{"formula": "C5GeSi5Sn", "sg": "Cm", "xc": "PET-OMat-S (machine-learned potential)", "remark": "doubtful: the cell and its end members may not have kept one structure", "enthalpy of mixing ΔH_mix from the Cm end members Ge2Si5C5 and Sn2Si5C5 [meV per atom]": -33.84}